Relaxed structures from a DFT study of HCl adsorbed on Si-terminated CoSi2(111) precovered with 5.4 N per nm²

They can include metastable forms and reference structures, such as a clean host or a free molecule. Learned potentials proposed many of the starting structures, and made any amorphous part.

A slab (ClCo36HN6Si72), relaxed in rev-vdW-DF2 with the first 54 atoms held:
116
Lattice="11.3475 0 0 -5.6737 9.8272 0 0 0 27.5" pbc="T T F"
Si 0 2.184 6
Si 3.783 2.184 6
Si 7.565 2.184 6
Si -1.891 5.46 6
Si 1.891 5.46 6
Si 5.674 5.46 6
Si -3.782 8.735 6
Si 0 8.735 6
Si 3.783 8.735 6
Co 1.891 1.092 6.772
Co 5.674 1.092 6.772
Co 9.456 1.092 6.772
Co 0 4.368 6.772
Co 3.783 4.368 6.772
Co 7.565 4.368 6.772
Co -1.891 7.643 6.772
Co 1.891 7.643 6.772
Co 5.674 7.643 6.772
Si 0 0 7.544
Si 3.783 0 7.544
Si 7.565 0 7.544
Si -1.891 3.276 7.544
Si 1.891 3.276 7.544
Si 5.674 3.276 7.544
Si -3.783 6.552 7.544
Si 0 6.552 7.544
Si 3.783 6.552 7.544
Si 1.891 1.092 9.088
Si 5.674 1.092 9.088
Si 9.456 1.092 9.088
Si 0 4.368 9.088
Si 3.783 4.368 9.088
Si 7.565 4.368 9.088
Si -1.891 7.643 9.088
Si 1.891 7.643 9.088
Si 5.674 7.643 9.088
Co 0 0 9.861
Co 3.783 0 9.861
Co 7.565 0 9.861
Co -1.891 3.276 9.861
Co 1.891 3.276 9.861
Co 5.674 3.276 9.861
Co -3.783 6.552 9.861
Co 0 6.552 9.861
Co 3.783 6.552 9.861
Si 0 2.184 10.633
Si 3.783 2.184 10.633
Si 7.565 2.184 10.633
Si -1.891 5.46 10.633
Si 1.891 5.46 10.633
Si 5.674 5.46 10.633
Si -3.782 8.735 10.633
Si 0 8.735 10.633
Si 3.783 8.735 10.633
Si 5.678 9.814 12.135
Si 7.556 0.074 12.153
Si 1.908 3.243 12.199
Si -1.871 3.288 12.184
Si 5.702 3.276 12.186
Si 3.756 6.514 12.162
Si 7.568 6.527 12.178
Si 0.045 6.551 12.178
Si -1.865 9.795 12.178
Co 3.835 2.134 12.938
Co -1.858 5.477 12.943
Co 0.063 8.746 12.929
Co 3.718 8.76 12.87
Co -0.016 2.124 12.956
Co 7.589 2.235 13.023
Co 1.889 5.433 12.983
Co 5.651 5.427 13.044
Co -3.786 8.724 13.001
Si 5.599 7.618 13.478
Si 1.919 1.125 13.697
Si 3.77 4.301 13.698
Si -1.782 7.656 13.707
Si 5.715 1.092 13.767
Si 9.44 1.099 13.78
Si 0.009 4.315 13.751
Si 7.592 4.433 13.77
Si 1.912 7.594 13.776
Si 3.777 8.741 15.093
Si -1.796 5.586 15.205
Si -3.356 8.819 15.203
Si 0.197 8.771 15.216
Si -0.04 2.099 15.268
Si 3.896 2.142 15.271
Si 7.622 2.378 15.284
Si 1.802 5.456 15.32
Si 5.916 5.743 15.374
Co 5.945 8.098 15.577
Co 1.891 1.034 16.027
Co 3.748 4.305 15.968
Co 5.885 1.094 16.098
Co -0.072 4.199 16.062
Co 1.942 7.624 16.137
Co -1.632 7.758 16.083
Co 7.74 4.523 16.153
Si 1.956 3.2 16.534
Co 9.427 2.175 16.633
N 4.747 5.667 16.735
Si 3.892 0.124 16.759
Si 5.727 3.397 16.813
Si 0.019 6.448 16.932
Si -3.709 6.925 16.869
N 7.601 1.012 17.209
Si 4.551 7.26 17.28
Si 3.124 9.563 17.315
Si -5.255 9.797 17.301
Si -1.873 4.198 17.602
N 6.173 7.967 17.631
N 10.217 0.651 17.652
N -0.42 5.07 17.886
N 3.097 7.93 17.867
H 7.414 1.515 18.092
Cl 5.638 3.229 18.928

A slab (ClCo36HN6Si72), relaxed in rev-vdW-DF2 with the first 54 atoms held:
116
Lattice="11.3475 0 0 -5.6737 9.8272 0 0 0 27.5" pbc="T T F"
Si 0 2.184 6
Si 3.783 2.184 6
Si 7.565 2.184 6
Si -1.891 5.46 6
Si 1.891 5.46 6
Si 5.674 5.46 6
Si -3.782 8.735 6
Si 0 8.735 6
Si 3.783 8.735 6
Co 1.891 1.092 6.772
Co 5.674 1.092 6.772
Co 9.456 1.092 6.772
Co 0 4.368 6.772
Co 3.783 4.368 6.772
Co 7.565 4.368 6.772
Co -1.891 7.643 6.772
Co 1.891 7.643 6.772
Co 5.674 7.643 6.772
Si 0 0 7.544
Si 3.783 0 7.544
Si 7.565 0 7.544
Si -1.891 3.276 7.544
Si 1.891 3.276 7.544
Si 5.674 3.276 7.544
Si -3.783 6.552 7.544
Si 0 6.552 7.544
Si 3.783 6.552 7.544
Si 1.891 1.092 9.088
Si 5.674 1.092 9.088
Si 9.456 1.092 9.088
Si 0 4.368 9.088
Si 3.783 4.368 9.088
Si 7.565 4.368 9.088
Si -1.891 7.643 9.088
Si 1.891 7.643 9.088
Si 5.674 7.643 9.088
Co 0 0 9.861
Co 3.783 0 9.861
Co 7.565 0 9.861
Co -1.891 3.276 9.861
Co 1.891 3.276 9.861
Co 5.674 3.276 9.861
Co -3.783 6.552 9.861
Co 0 6.552 9.861
Co 3.783 6.552 9.861
Si 0 2.184 10.633
Si 3.783 2.184 10.633
Si 7.565 2.184 10.633
Si -1.891 5.46 10.633
Si 1.891 5.46 10.633
Si 5.674 5.46 10.633
Si -3.782 8.735 10.633
Si 0 8.735 10.633
Si 3.783 8.735 10.633
Si 5.67 9.818 12.13
Si 7.546 0.054 12.153
Si 1.9 3.243 12.192
Si -1.884 3.283 12.185
Si 5.723 3.261 12.201
Si 0.036 6.542 12.186
Si 3.765 6.477 12.162
Si 7.57 6.52 12.186
Si -1.873 9.8 12.176
Co 3.715 8.708 12.819
Co 3.832 2.142 12.937
Co 0.042 8.748 12.937
Co -0.023 2.136 12.977
Co 1.888 5.427 12.988
Co -1.868 5.467 12.966
Co -3.795 8.729 12.973
Co 7.599 2.202 13.086
Co 5.663 5.411 13.066
Si 5.603 7.611 13.472
Si 1.913 1.134 13.678
Si 9.461 1.051 13.709
Si 3.759 4.301 13.705
Si -1.808 7.652 13.708
Si 5.697 1.095 13.779
Si 0.006 4.326 13.772
Si 7.592 4.42 13.801
Si 1.898 7.597 13.759
Si 3.789 8.743 15.025
Si -1.821 5.582 15.241
Si -3.395 8.838 15.17
Si 0.152 8.762 15.225
Si -0.05 2.161 15.309
Si 3.834 2.159 15.269
Si 7.693 2.291 15.345
Si 1.814 5.44 15.327
Si 5.867 5.748 15.417
Co 5.922 8.13 15.571
Co 1.871 1.054 15.988
Co 3.767 4.336 15.969
Co 5.816 1.098 16.138
Co -0.066 4.267 16.088
Co 1.945 7.632 16.092
Co -1.7 7.767 16.08
Co 7.702 4.535 16.21
Si 5.747 3.339 16.641
Si 3.847 0.134 16.737
Co 9.468 2.32 16.716
Si 1.947 3.211 16.695
N 4.648 5.765 16.745
N 7.708 1.129 16.772
Si 0.043 6.544 16.802
Si -3.769 6.971 16.863
Si 4.484 7.367 17.25
Si 3.13 9.694 17.184
Si 0.398 0.032 17.279
N 10.21 0.736 17.645
Si -1.901 4.288 17.628
N 6.124 8.028 17.622
N 3.028 8.083 17.798
N -0.391 5.208 17.927
H 0.253 4.886 18.662
Cl 2.189 3.396 18.813

A slab (ClCo36HN6Si72), relaxed in rev-vdW-DF2 with the first 54 atoms held:
116
Lattice="11.3475 0 0 -5.6737 9.8272 0 0 0 27.5" pbc="T T F"
Si 0 2.184 6
Si 3.783 2.184 6
Si 7.565 2.184 6
Si -1.891 5.46 6
Si 1.891 5.46 6
Si 5.674 5.46 6
Si -3.782 8.735 6
Si 0 8.735 6
Si 3.783 8.735 6
Co 1.891 1.092 6.772
Co 5.674 1.092 6.772
Co 9.456 1.092 6.772
Co 0 4.368 6.772
Co 3.783 4.368 6.772
Co 7.565 4.368 6.772
Co -1.891 7.643 6.772
Co 1.891 7.643 6.772
Co 5.674 7.643 6.772
Si 0 0 7.544
Si 3.783 0 7.544
Si 7.565 0 7.544
Si -1.891 3.276 7.544
Si 1.891 3.276 7.544
Si 5.674 3.276 7.544
Si -3.783 6.552 7.544
Si 0 6.552 7.544
Si 3.783 6.552 7.544
Si 1.891 1.092 9.088
Si 5.674 1.092 9.088
Si 9.456 1.092 9.088
Si 0 4.368 9.088
Si 3.783 4.368 9.088
Si 7.565 4.368 9.088
Si -1.891 7.643 9.088
Si 1.891 7.643 9.088
Si 5.674 7.643 9.088
Co 0 0 9.861
Co 3.783 0 9.861
Co 7.565 0 9.861
Co -1.891 3.276 9.861
Co 1.891 3.276 9.861
Co 5.674 3.276 9.861
Co -3.783 6.552 9.861
Co 0 6.552 9.861
Co 3.783 6.552 9.861
Si 0 2.184 10.633
Si 3.783 2.184 10.633
Si 7.565 2.184 10.633
Si -1.891 5.46 10.633
Si 1.891 5.46 10.633
Si 5.674 5.46 10.633
Si -3.782 8.735 10.633
Si 0 8.735 10.633
Si 3.783 8.735 10.633
Si 5.667 9.809 12.142
Si 3.835 0.013 12.184
Si 7.536 0.04 12.159
Si 1.898 3.248 12.204
Si -1.889 3.272 12.181
Si 5.723 3.268 12.199
Si -3.766 6.535 12.181
Si 0.017 6.543 12.193
Si 3.786 6.489 12.178
Co 3.717 8.707 12.837
Co -3.746 8.765 12.891
Co -0.015 2.13 12.97
Co 3.834 2.181 12.956
Co 1.886 5.431 12.985
Co 5.693 5.432 13.027
Co -1.876 5.458 12.958
Co 0.035 8.735 12.96
Co 7.595 2.193 13.084
Si 5.676 7.658 13.545
Si 1.926 1.114 13.719
Si 9.463 1.053 13.702
Si 3.786 4.356 13.748
Si -1.872 7.672 13.713
Si 5.694 1.083 13.778
Si -0.002 4.324 13.767
Si 7.594 4.404 13.796
Si 1.872 7.591 13.789
Si 3.748 8.706 15.02
Si -1.897 5.539 15.214
Si -3.758 8.777 15.153
Si -0.054 2.157 15.29
Si 3.852 2.181 15.27
Si 1.771 5.46 15.323
Si 0.052 8.719 15.278
Si 7.688 2.263 15.353
Si 5.781 5.493 15.37
Co 5.646 7.783 15.734
Co 1.899 1.093 16.039
Co -1.891 7.715 16.025
Co 5.792 1.08 16.11
Co -0.089 4.253 16.095
Co 3.74 4.393 16.076
Co 1.87 7.596 16.142
Co 7.659 4.47 16.257
N 4.506 6.194 16.428
Si 1.931 3.235 16.6
Si 3.809 0.068 16.655
N 7.707 1.049 16.719
Co 9.471 2.302 16.718
Si 5.711 3.285 16.739
Si -0.077 6.55 16.881
Si -3.85 6.862 16.935
Si 3.141 9.639 17.179
Si -5.314 9.723 17.154
H 4.365 3.859 17.531
N 10.228 0.706 17.567
Si -1.894 4.295 17.667
N 6.048 7.961 17.695
N 2.956 8.09 17.84
N -0.456 5.199 17.892
Si 4.406 7.14 17.883
Cl 4.458 6.015 19.607

A slab (ClCo36HN6Si72), relaxed in rev-vdW-DF2 with the first 54 atoms held:
116
Lattice="11.3475 0 0 -5.6737 9.8272 0 0 0 27.5" pbc="T T F"
Si 0 2.184 6
Si 3.783 2.184 6
Si 7.565 2.184 6
Si -1.891 5.46 6
Si 1.891 5.46 6
Si 5.674 5.46 6
Si -3.782 8.735 6
Si 0 8.735 6
Si 3.783 8.735 6
Co 1.891 1.092 6.772
Co 5.674 1.092 6.772
Co 9.456 1.092 6.772
Co 0 4.368 6.772
Co 3.783 4.368 6.772
Co 7.565 4.368 6.772
Co -1.891 7.643 6.772
Co 1.891 7.643 6.772
Co 5.674 7.643 6.772
Si 0 0 7.544
Si 3.783 0 7.544
Si 7.565 0 7.544
Si -1.891 3.276 7.544
Si 1.891 3.276 7.544
Si 5.674 3.276 7.544
Si -3.783 6.552 7.544
Si 0 6.552 7.544
Si 3.783 6.552 7.544
Si 1.891 1.092 9.088
Si 5.674 1.092 9.088
Si 9.456 1.092 9.088
Si 0 4.368 9.088
Si 3.783 4.368 9.088
Si 7.565 4.368 9.088
Si -1.891 7.643 9.088
Si 1.891 7.643 9.088
Si 5.674 7.643 9.088
Co 0 0 9.861
Co 3.783 0 9.861
Co 7.565 0 9.861
Co -1.891 3.276 9.861
Co 1.891 3.276 9.861
Co 5.674 3.276 9.861
Co -3.783 6.552 9.861
Co 0 6.552 9.861
Co 3.783 6.552 9.861
Si 0 2.184 10.633
Si 3.783 2.184 10.633
Si 7.565 2.184 10.633
Si -1.891 5.46 10.633
Si 1.891 5.46 10.633
Si 5.674 5.46 10.633
Si -3.782 8.735 10.633
Si 0 8.735 10.633
Si 3.783 8.735 10.633
Si 5.663 9.819 12.146
Si 7.532 0.043 12.151
Si 5.701 3.249 12.194
Si 1.907 3.25 12.202
Si 9.461 3.264 12.18
Si -3.75 6.541 12.175
Si 0.047 6.54 12.197
Si 3.763 6.525 12.169
Si -1.831 9.81 12.19
Co -1.86 5.448 12.943
Co 5.685 5.437 12.939
Co 3.71 8.749 12.872
Co -3.757 8.752 12.903
Co -0.006 2.141 12.955
Co 3.816 2.145 12.961
Co 7.577 2.197 13.05
Co 1.909 5.428 13.025
Co 0.054 8.726 12.993
Si 5.649 7.647 13.522
Si 1.91 1.101 13.722
Si 9.454 1.099 13.726
Si 3.807 4.329 13.707
Si -1.851 7.654 13.707
Si 5.693 1.077 13.78
Si 0.005 4.318 13.768
Si 7.576 4.423 13.755
Si 1.882 7.587 13.827
Si 3.767 8.75 15.071
Si -1.854 5.513 15.198
Si -3.672 8.744 15.157
Si 3.84 2.149 15.279
Si -0.04 2.163 15.255
Si 7.572 2.346 15.3
Si 5.783 5.521 15.261
Si 0.077 8.71 15.34
Si 1.798 5.417 15.355
Co 5.676 7.812 15.7
Co 3.795 4.379 16.008
Co -1.891 7.68 16.02
Co 1.858 1.026 16.062
Co 5.764 1.117 16.121
Co -0.055 4.237 16.134
Co 7.71 4.475 16.191
Co 1.85 7.486 16.211
Co 9.422 2.353 16.568
Si 1.927 3.172 16.6
N 3.205 6.004 16.649
Si 3.822 0.036 16.688
N 7.646 1.212 16.727
Si 5.68 3.391 16.687
Si -0.135 6.528 16.905
Si 7.41 6.781 16.878
Si 2.999 9.729 17.084
Si -5.348 9.617 17.152
Si 4.146 7.326 17.283
N 10.167 0.729 17.647
N 5.921 7.8 17.717
Si -1.964 4.221 17.824
N -0.537 5.175 17.875
N 2.834 8.261 17.917
H 10.17 1.014 18.638
Cl 8.948 3.623 19.788

A slab (ClCo36HN6Si72), relaxed in rev-vdW-DF2 with the first 54 atoms held:
116
Lattice="11.3475 0 0 -5.6737 9.8272 0 0 0 27.5" pbc="T T F"
Si 0 2.184 6
Si 3.783 2.184 6
Si 7.565 2.184 6
Si -1.891 5.46 6
Si 1.891 5.46 6
Si 5.674 5.46 6
Si -3.782 8.735 6
Si 0 8.735 6
Si 3.783 8.735 6
Co 1.891 1.092 6.772
Co 5.674 1.092 6.772
Co 9.456 1.092 6.772
Co 0 4.368 6.772
Co 3.783 4.368 6.772
Co 7.565 4.368 6.772
Co -1.891 7.643 6.772
Co 1.891 7.643 6.772
Co 5.674 7.643 6.772
Si 0 0 7.544
Si 3.783 0 7.544
Si 7.565 0 7.544
Si -1.891 3.276 7.544
Si 1.891 3.276 7.544
Si 5.674 3.276 7.544
Si -3.783 6.552 7.544
Si 0 6.552 7.544
Si 3.783 6.552 7.544
Si 1.891 1.092 9.088
Si 5.674 1.092 9.088
Si 9.456 1.092 9.088
Si 0 4.368 9.088
Si 3.783 4.368 9.088
Si 7.565 4.368 9.088
Si -1.891 7.643 9.088
Si 1.891 7.643 9.088
Si 5.674 7.643 9.088
Co 0 0 9.861
Co 3.783 0 9.861
Co 7.565 0 9.861
Co -1.891 3.276 9.861
Co 1.891 3.276 9.861
Co 5.674 3.276 9.861
Co -3.783 6.552 9.861
Co 0 6.552 9.861
Co 3.783 6.552 9.861
Si 0 2.184 10.633
Si 3.783 2.184 10.633
Si 7.565 2.184 10.633
Si -1.891 5.46 10.633
Si 1.891 5.46 10.633
Si 5.674 5.46 10.633
Si -3.782 8.735 10.633
Si 0 8.735 10.633
Si 3.783 8.735 10.633
Si 0.031 0.004 12.165
Si 3.845 0.002 12.195
Si 7.555 0.038 12.177
Si 1.931 3.231 12.223
Si 5.658 3.231 12.179
Si 9.463 3.26 12.194
Si -3.751 6.528 12.166
Si 3.777 6.538 12.164
Si 0.042 6.56 12.197
Co 5.669 5.415 12.892
Co -1.855 5.461 12.931
Co -3.727 8.732 12.907
Co 3.765 8.77 12.869
Co -0.004 2.153 12.972
Co 7.542 2.206 12.985
Co 1.914 5.441 12.953
Co 0.05 8.746 13.001
Co 3.827 2.135 13.073
Si 5.676 7.646 13.529
Si 0.023 4.335 13.737
Si 7.581 4.408 13.724
Si -1.837 7.647 13.731
Si 1.881 1.067 13.767
Si 9.425 1.1 13.776
Si 3.784 4.333 13.765
Si 1.927 7.626 13.767
Si 5.712 1.064 13.854
Si 5.674 5.493 15.13
Si 3.845 8.718 15.094
Si -1.844 5.481 15.223
Si -3.683 8.69 15.175
Si -0.042 2.066 15.321
Si 7.595 2.337 15.261
Si 1.947 5.417 15.266
Si 0.135 8.674 15.318
Si 3.788 2.094 15.403
Co 5.693 7.646 15.723
Co 0.017 4.336 16.032
Co 1.901 0.968 16.132
Co 9.322 1.13 16.12
Co 3.727 4.32 16.082
Co 7.584 4.529 16.088
Co 2.03 7.522 16.109
Co -1.808 7.638 16.066
Co 5.99 0.98 16.307
N 4.92 2.578 16.71
Si 1.788 3.161 16.666
Si -1.894 3.384 16.673
Si 0.029 6.496 16.69
Si -1.911 9.726 16.764
Si -3.773 6.725 16.878
N 7.556 0.48 17.068
Si 5.785 4.001 17.205
Si -5.323 9.485 17.254
Si 4.553 6.761 17.529
N 6.14 7.667 17.711
Si 3.075 9.254 17.707
N 10.189 0.312 17.781
N 4.57 5.077 17.794
N 3.073 7.576 17.882
H -0.094 4.321 18.697
Cl -0.257 4.301 20.001
